DFT results

| Crystal | Symmetry | Case | Method | Remark | Result |
|---|---|---|---|---|---|
| gas-phase reaction Ge(nPr)4 → GeH(nPr)3 + propene | - | - | PBE0-D3(BJ) | not checked against measurements | enthalpy of activation at 298 K (one step) 347.2 kJ mol⁻¹; single-step entropy of the transition state relative to the reactants at 298 K and 1 bar -1 J/(mol K) |
| alpha-Al2O3 | R-3c | vacancy of O next to a vacancy of O, charge +1, spin 1/2, about Ci symmetry | DD-PBE0 on HSE06 geometries | - | N↑ − N↓ summed over all Al atoms 0.71 electrons; N↑ − N↓ summed over all O atoms 0.29 electrons |
| AlN(0001) with three NH₂ and one NH₃ per four surface Al atoms | - | reaction Mo(MeCp)(CO)2(NO) → Mo(MeCp)(CO)(NO)* + CO (Mo(MeCp)(CO)2(NO) = dicarbonyl(methylcyclopentadienyl)(nitrosyl)molybdenum), 1.00 nm² cell | HSE06-D3(BJ)//r2SCAN+rVV10 | not checked against measurements; the polar slab has an unscreened field | reaction energy to the adsorbed products, relative to the separated reactants 0.32 eV; net reaction energy with reactants and products at infinite separation 0.53 eV; product desorption energy 0.21 eV |
| clean NiAl(110) surface | - | N atom (bonded to 2 C and Hf, and to Al of the surface) of intact adsorbed HfCp(NMe2)3, coverage 1.08 per nm² | PBEsol ΔSCF on r2SCAN+rVV10 geometries | its lab check passed, but had no case like this; the hole is probably overscreened in this small cell | Fermi-referenced N 1s XPS binding energy calibrated to a single measured peak 398.94 eV |
| sinoite (disilicon dinitride oxide) | - | fluorine incorporated on the oxygen sublattice next to boron incorporated on the silicon sublattice, charge 0 | r2SCAN | - | Bader charge of one N atom 3.2 Å from the defect center -2.31 e; Bader charge of one Si atom 3.3 Å from the defect center 3.12 e; Bader charge of one N atom 3.4 Å from the defect center -2.31 e; Bader charge of one Si atom 3.4 Å from the defect center 3.12 e; avg. Bader charge (2 N sites, 3.5 Å from defect center) -2.31 e; avg. Bader charge (2 N sites, 3.8 Å from defect center) -2.31 e |
| LiSr2Ge3 | Fddd | r2SCAN structure, axes a < b < c | LAK | its Fermi surface is small, so slight doping could change this greatly | ρ₀λ product along a (constant mean free path approximation) 219 ×10⁻¹⁶ Ω m²; ρ₀λ product along b (constant mean free path approximation) 113 ×10⁻¹⁶ Ω m²; ρλ along the c axis at constant λ 268 ×10⁻¹⁶ Ω m²; ρλ product (constant mean free path, from the direction-averaged conductivity) 175 ×10⁻¹⁶ Ω m² |
| pair of neutral Al and Cd atoms in vacuum | - | lowest electronic state found, the interaction energy over the bare nuclei's repulsion | scalar-relativistic r2SCAN | not checked against measurements | Coulomb screening function at an internuclear distance of 0.5 Å 0.0657; Coulomb screening function at an internuclear distance of 0.6 Å 0.0452; Coulomb screening function at an internuclear distance of 0.7 Å 0.0325; Coulomb screening function at an internuclear distance of 0.8 Å 0.0238; Coulomb screening function at an internuclear distance of 0.9 Å 0.0168; Coulomb screening function at an internuclear distance of 1 Å 0.0117 |
| elementary step RuOF₂* + * → RuF₂* + O* on Ru(0001) | - | - | r2SCAN+rVV10//rev-vdW-DF2 | this method puts whole depositions too far uphill; may be bound too weakly, as this method favours another spin | surface reaction energy ΔE, each adsorbate in its own cell -0.64 eV |
| SiCl4 adsorbed on bare rutile SnO2(110) | - | coverage 0.78 per nm², intact | r2SCAN+rVV10 | at best metastable, as a reacted form is lower in r2SCAN+rVV10 | distortion energy of the surface on adsorption 0.04 eV; energy cost of distorting the adsorbate from its free geometry to its adsorbed geometry 0.05 eV; adsorbate-surface interaction energy E_int at the adsorbed geometry -1.01 eV; dispersion component of the adsorption energy from the nonlocal correlation functional -0.44 eV; ΔE_ZPE on adsorption 0.02 eV; top harmonic vibrational wavenumber of the adsorbate 653 cm⁻¹ |
| Pt(111) with 8.4 F/nm² on the terrace | - | etch step *PtF3 + *F → PtF4(g) (the Pt is an adatom, and takes F from the terrace), 1.07 nm² cell | r2SCAN+rVV10 | not checked against measurements; a higher saddle may lie on the way; its electronic state is in doubt | E_act 0.58 eV |
| diamond cubic Si | Fd-3m | N on Si's site next to interstitial C, in its lowest form at each charge | HSE06 | a charge isn't stable at this strain | formation energy shift for q = -1 at EF = EV under +2% in-plane biaxial strain on (001), energetically preferred orientation -41 meV |
| clean TiN(100) surface | - | surface Ti atom (bonded to 5 N, and to O of the adsorbate; 0.2 Å above the adsorbate-free surface's top heavy atom) beside intact adsorbed butanal, coverage 0.86 per nm² | r2SCAN on r2SCAN+rVV10 geometries | - | Bader effective charge of titanium in the ground state 2.01 e; atoms-in-molecules (AIM) charge on Ti with the core vacancy present and its charge counted 1.65 e |
| Cu at the Σ7 (321)[-111] symmetric tilt grain boundary in fcc Al | - | substituting for Al 1.2 Å from the boundary plane, one solute atom per 1.19 nm² | r2SCAN | this method missed its lab check | E_seg vs. substitutional solute in bulk Al (E_seg < 0: segregation favored) -0.15 eV |
| amorphous InGaZnO4 | - | Ga atom (neighbours O at 1.81, 1.81 and 1.84 Å; nearest metal Ga at 2.99 Å; 1.78 Å from the defect) at an O vacancy (charge +1; the missing O was bonded to 2 Ga and 1 Zn; nearest metals Ga at 1.7 Å, Ga at 1.8 Å, Zn at 2.0 Å, In at 3.7 Å and Zn at 3.8 Å) | r2SCAN | not checked against measurements; a learned potential made the glass; this method's Ga and In couplings were 30 to 70% too small in two measured radicals; the isotropic part lacks core polarization; this form is never the stable one in HSE06 | ⁶⁹Ga Fermi-contact hyperfine constant 760 MHz; ⁶⁹Ga principal HFCC (smallest in magnitude) 721 MHz; principal ⁶⁹Ga hyperfine coupling constant of intermediate magnitude 723 MHz; principal ⁶⁹Ga hyperfine coupling constant of largest magnitude 837 MHz |
| the gas-phase dissociative ionization e⁻ + SiHFBr → SiHBr⁺ + F + 2 e⁻ | - | - | ωB97M-V//ωB97X-D3(BJ) | not checked against measurements | reaction threshold energy from thermochemistry at 0 K 13.96 eV |
| pseudomorphic Pt on Ir(111) | - | - | rev-vdW-DF2 | the same calculation in r2SCAN+rVV10 missed its lab check on wetting; the program warned about an electronic state | −E_ads per atom for the first monolayer, relative to free atoms (positive = bound) 6.26 eV |